C54 titanium disilicide, (010)-oriented surface, 6.1-Å-thick slab
functional: PBEsol
average nearest-neighbor distance: 2.502 Å
z_max − z_min of the slab's atomic positions: 5.148 Å
min. internuclear distance: 2.473 Å

chi-WCo3, (0001)-oriented surface, 4.1-Å-thick slab
functional: PBE
average nearest-neighbor distance: 2.390 Å
z_max − z_min of the slab's atomic positions: 2.027 Å
min. internuclear distance: 2.390 Å

monoclinic AlB3N2P2 [Cm, monoclinic], (010)-oriented surface, 4.6-Å-thick slab
functional: r2SCAN
average nearest-neighbor distance: 1.652 Å
z_max − z_min of the slab's atomic positions: 3.633 Å
min. internuclear distance: 1.426 Å

β-NaFeO2-type magnesium silicon nitride, (100)-oriented surface, 8.0-Å-thick slab
functional: PBE
average nearest-neighbor distance: 1.773 Å
z_max − z_min of the slab's atomic positions: 6.390 Å
min. internuclear distance: 1.651 Å

monoclinic Hf2TiN3 [C2/m, monoclinic], (100)-oriented surface, 6.6-Å-thick slab
functional: PBEsol
average nearest-neighbor distance: 2.138 Å
z_max − z_min of the slab's atomic positions: 4.564 Å
min. internuclear distance: 2.023 Å

Co2GaAl, slab model of the (110) surface, around 8 angstroms thick, outermost aluminum swapped out for zinc
functional: PBEsol
average nearest-neighbor distance: 2.422 Å
geometric thickness (center to center of the outermost atoms): 6.432 Å
nearest-neighbour separation between a substitutional atom and the host film: 2.474 Å

Mo, (110) film, about 9 Å thick, with W for the outermost Mo
functional: PBE
average nearest-neighbor distance: 2.685 Å
geometric thickness (center to center of the outermost atoms): 6.585 Å
nearest-neighbour separation between a substitutional atom and the host film: 2.685 Å

PtNiSi2 [Pmn21], (100) surface, 3.5 Å film
functional: PBEsol
average nearest-neighbor distance: 2.357 Å
z_max − z_min of the slab's atomic positions: 2.608 Å
min. internuclear distance: 2.356 Å

tetragonal Sr2ZrTiO6 [I4/m, tetragonal], (100)-oriented surface, 5.6-Å-thick slab
functional: PBEsol
average nearest-neighbor distance: 2.007 Å
z_max − z_min of the slab's atomic positions: 4.788 Å
min. internuclear distance: 1.767 Å

hexagonal GeSb2Te4 [R-3m], (10-11) surface, 3.7 Å film
functional: PBE
average nearest-neighbor distance: 2.916 Å
z_max − z_min of the slab's atomic positions: 3.953 Å
min. internuclear distance: 2.875 Å

orthorhombic Fe3Ni2 [Fmmm, orthorhombic], (010)-oriented surface, 5.6-Å-thick slab
functional: PBEsol
average nearest-neighbor distance: 2.395 Å
z_max − z_min of the slab's atomic positions: 3.818 Å
min. internuclear distance: 2.360 Å

monoclinic Mn2Cu3 [C2/m, monoclinic], (100)-oriented surface, 11.0-Å-thick slab
functional: PBEsol
average nearest-neighbor distance: 2.506 Å
z_max − z_min of the slab's atomic positions: 10.02 Å
min. internuclear distance: 2.483 Å

orthorhombic CdZnO2 [Pmc21, orthorhombic], (010)-oriented surface, 12.1-Å-thick slab
functional: PBE
average nearest-neighbor distance: 2.032 Å
z_max − z_min of the slab's atomic positions: 9.960 Å
min. internuclear distance: 1.971 Å

cubic ZrPtSi [F-43m, cubic], (110)-oriented surface, 4.3-Å-thick slab
functional: PBE
average nearest-neighbor distance: 2.525 Å
z_max − z_min of the slab's atomic positions: 2.120 Å
min. internuclear distance: 2.518 Å

beta-brass (CuZn) [Pm-3m], (110) surface, 12.4 Å film
functional: PBEsol
average nearest-neighbor distance: 2.513 Å
z_max − z_min of the slab's atomic positions: 10.58 Å
min. internuclear distance: 2.498 Å

B20 nickel monosilicide [P213, cubic], (001)-oriented surface, 11.3-Å-thick slab
functional: PBE
average nearest-neighbor distance: 2.334 Å
z_max − z_min of the slab's atomic positions: 9.976 Å
min. internuclear distance: 2.275 Å

CdCl2-type cobaltous chloride [R-3m, rhombohedral], 2D form, thickness of 2 layers
functional: r2SCAN+rVV10
average nearest-neighbor distance: 2.427 Å
geometric thickness (center to center of the outermost atoms): 8.413 Å
average interlayer spacing: 5.753 Å

trigonal CaZn2As2 [P-3m1, trigonal], (10-11)-oriented surface, 12.9-Å-thick slab
functional: PBE
average nearest-neighbor distance: 2.593 Å
z_max − z_min of the slab's atomic positions: 12.73 Å
min. internuclear distance: 2.442 Å

FeSe [P4/nmm], sheet, 2 layers
functional: rev-vdW-DF2
remark: doubtful
average nearest-neighbor distance: 2.299 Å
geometric thickness (center to center of the outermost atoms): 8.291 Å
average interlayer spacing: 5.482 Å

rhombohedral HfZrC2 [R-3m, rhombohedral], (11-20)-oriented surface, 6.6-Å-thick slab
functional: PBEsol
average nearest-neighbor distance: 2.164 Å
z_max − z_min of the slab's atomic positions: 4.706 Å
min. internuclear distance: 2.146 Å

wurtzite gallium(III) antimonide [P63mc, hexagonal], (11-20)-oriented surface, 10.7-Å-thick slab
functional: LDA
average nearest-neighbor distance: 2.599 Å
z_max − z_min of the slab's atomic positions: 8.958 Å
min. internuclear distance: 2.575 Å

In2AlSb2As [P3m1], (11-20) surface, 6.6 Å film
functional: PBEsol
average nearest-neighbor distance: 2.634 Å
z_max − z_min of the slab's atomic positions: 5.229 Å
min. internuclear distance: 2.425 Å

monoclinic Mg2Cd3SeTe4 [Cm, monoclinic], (010)-oriented surface, 9.2-Å-thick slab
functional: PBE
average nearest-neighbor distance: 2.716 Å
z_max − z_min of the slab's atomic positions: 7.496 Å
min. internuclear distance: 2.555 Å

orthorhombic HfTiSi2 [Pmc21, orthorhombic], (010)-oriented surface, 10.2-Å-thick slab
functional: PBEsol
average nearest-neighbor distance: 2.496 Å
z_max − z_min of the slab's atomic positions: 9.258 Å
min. internuclear distance: 2.372 Å

monoclinic BiInS3 [P21/m, monoclinic], (010)-oriented surface, 3.9-Å-thick slab
functional: PBEsol
average nearest-neighbor distance: 2.485 Å
z_max − z_min of the slab's atomic positions: 2.881 Å
min. internuclear distance: 2.440 Å

tetragonal CaYAsS [P4/mmm, tetragonal], (110)-oriented surface, 11.4-Å-thick slab
functional: PBEsol
average nearest-neighbor distance: 2.816 Å
z_max − z_min of the slab's atomic positions: 8.668 Å
min. internuclear distance: 2.759 Å

CoSbS [Pbca], (001) surface, 17.3 Å film
functional: PBEsol
average nearest-neighbor distance: 2.273 Å
z_max − z_min of the slab's atomic positions: 15.48 Å
min. internuclear distance: 2.048 Å

GaAl4 [C2/m], (001) surface, 6.1 Å film
functional: PBEsol
average nearest-neighbor distance: 2.789 Å
z_max − z_min of the slab's atomic positions: 4.747 Å
min. internuclear distance: 2.788 Å

tetragonal plumbous fluoride [P41212, tetragonal], (001)-oriented surface, 8.0-Å-thick slab
functional: r2SCAN
average nearest-neighbor distance: 2.256 Å
z_max − z_min of the slab's atomic positions: 6.495 Å
min. internuclear distance: 2.242 Å

monoclinic GaAl2 [C2/c, monoclinic], (001)-oriented surface, 6.9-Å-thick slab
functional: PBEsol
average nearest-neighbor distance: 2.847 Å
z_max − z_min of the slab's atomic positions: 4.889 Å
min. internuclear distance: 2.837 Å

hexagonal Ti2SiGe [P-6m2, hexagonal], (11-20)-oriented surface, 5.2-Å-thick slab
functional: PBEsol
average nearest-neighbor distance: 2.512 Å
z_max − z_min of the slab's atomic positions: 3.939 Å
min. internuclear distance: 2.496 Å

NaS2 [I-42d], (110) surface, 10.3 Å film
functional: PBE
average nearest-neighbor distance: 2.326 Å
z_max − z_min of the slab's atomic positions: 10.20 Å
min. internuclear distance: 2.062 Å